Computed values

At the MACE-MPA-0 (machine-learned potential) level, W2C in P-31m (+1% biaxial strain in the (11-20) plane) shows an energy relative to the unstrained cell of 4.075 meV/atom and a mean in-plane stress, positive in tension of 5.050 GPa.